Calculated properties

1. TlO3Br [R3m, No. 160]: PBEsol highest zone-centre vibration of the computed cell 781.1 cm⁻¹